First-principles data

Crystal; Symmetry; Functional; Formation energy [eV/atom]
In3Sn2Bi2; Immm; r2SCAN+rVV10; 0.1
AcCuIrO5; P-1; r2SCAN+U; -1.8